First-principles data

CrNaSe2 (R-3m) by GGA-PBEsol -> density 4.789 g/cm³, mean distance to the nearest neighbour 2.637 Å, lattice constant a 3.718 Å, lattice constant c 20.24 Å, mean distance from the Na site to its 12 nearest neighbours 3.338 Å; vs lab value: a = 3.71, c = 20.29 Å (NaHF2 type, hexagonal axes)
Hg7MgO8 (Cm) by LAK -> electron effective mass 0.42 electron masses
CrLaH6 (R-3m) by WC (remark: not the ground state) -> magnetic moment 0.4 μB per atom
SnCu2BeSe4 (Fmm2) by r²SCAN -> density of states within about 0.4 eV of the Fermi level 0.140 states/eV per atom, energy relative to the I-4 order 12.66 meV/atom
Sr6N2BiAs (Fm-3m), at the lattice parameters of Sr6N2BiSb by GGA-PBEsol -> hole mass (harmonic mean over directions) 0.134 m_e
B4NP2As (P3m1) by PET-MAD-S 1.6 (machine-learned potential) -> shear modulus (Hill average) 111.1 GPa, Young's modulus (Hill average) 273.7 GPa, elastic constant C11 304.5 GPa, elastic constant C12 136.6 GPa, elastic constant C13 35.72 GPa, elastic constant C33 514.2 GPa
Mg2Ge2NSb3 (C2) by HSEsol -> calculated smallest direct gap 0.753 eV
BiNiBa4O8 (Cmmm) by r²SCAN -> longest distance from O to its first shell of neighbours 2.153 Å
SnMnGe (I4mm) by rSCAN -> density of states within about 0.2 eV of the Fermi level 0.476 states/eV per atom, mean Fermi velocity 7.266 10⁵ m/s, spin polarisation near the Fermi level -5.49 %, largest spin moment on one atom 3.449 μB
ZrSc2Mg (P4/mmm) by SevenNet-l3i5 (machine-learned potential) (remark: doubtful: it relaxed to a cell whose proportions differ from the given one's by over 8%; without LO-TO splitting) -> highest zone-center phonon 161 cm⁻¹
chalcopyrite silver gallium telluride, +1.5% isotropic strain within the (001) plane by HSE -> lattice constant a 6.470 Å, lattice constant c 11.91 Å, density 5.764 g/cm³, mean distance to the nearest neighbour 2.690 Å, shortest distance from Te to its first shell of neighbours 2.647 Å, longest distance from Te to its first shell of neighbours 2.817 Å; vs lab value: unstrained AgGaTe2 (chalcopyrite, I-42d): a = 6.301, c = 11.96 Å (298 K), density 6.05 g/cm³ (X-ray)
Ta3NbMo2 (I4/mmm) by GGA-PBEsol -> density of states within about 0.4 eV of the Fermi level 0.975 states/eV per atom
PdPtB (Cm) by DFT-LDA (remark: doubtful: it includes the strain energy of another functional's geometry) -> formation energy -0.3 eV per atom
Sn3S5Se (R3) by rev-vdW-DF2 -> formation energy -0.5 eV per atom
Mg2ScN (R-3m), on the lattice of Mg2InN by PET-OMat-S (machine-learned potential) -> elastic constant C44 23.06 GPa, Poisson's ratio (Hill average) 0.298, longitudinal speed of sound in a polycrystal 6.595 km/s, transverse speed of sound in a polycrystal 3.535 km/s, elastic Debye temperature 454.4 K
AlGaSc2N4 (I-4) by GGA-PBEsol -> formation energy -1.3 eV per atom